Simulation summary

InNiSc in Pmma, #51, (001) facet by RPBE (remark: on (001), next to Ni) → DFT-RPBE H2 dissociation barrier starting from the gas-phase molecule 0.51 eV, transition-state energy ETS for dissociative adsorption of H2 with the RPBE functional 0.51 eV, RPBE energy of H2 fragments coadsorbed on neighboring sites 0.42 eV
monoclinic VTe2 in C2/m, #12 by r²SCAN+rVV10 → exfoliation energy 24.0 meV/Å², exfoliation energy per unit area without the van der Waals term 7.23 meV/Å²
Nb2BaRb2O7 in C2/m, #12 by r2SCAN → density 5.41 g/cm^3, signed distance to the hull of all other phases (positive above) -31 meV per atom, energy of cohesion 5.86 eV/atom
Sn2Co3Ti2 in R3m, #160, (0001) facet by r2SCAN → r2SCAN-calculated fluorine adsorption energy ΔE_F -2.451 eV
LiNbO3-type ZnPbO3 in R3c, #161 by r2SCAN → volume per atom 12.2 Å³/atom
Pt3Fe2 in Fdd2, #43, (051) facet by r2SCAN → surface energy σ 1.84 J/m2
Mo3WIn17O36 in P1, #1 by r2SCAN → bulk modulus B 169 GPa
W2N in P6_3/mmc, #194, dilute La solute by r2SCAN → enthalpy of dissolution per La atom 4.11 eV, ΔH_sol(La) at saturation 7.33 eV, misfit volume of La 11.3 Å³